Formula & System & Method & Remark & Highest overall climb for the wall to pass the defect (easier direction) [eV] & Highest overall climb for the wall to pass the defect (harder direction) [eV] \\
\hline
Al vacancy at the 180° domain wall on (21$\bar{3}$0) in wurtzite AlN & IDB* wall with one kink per 2.5 unit cells, moving by kink propagation, q = -3, wall area per defect 123 Å² & r2SCAN on r2SCAN+rVV10 geometries & not checked against measurements; uncorrected for its images' field, which can attract the wall & 2.223 & 2.255 \\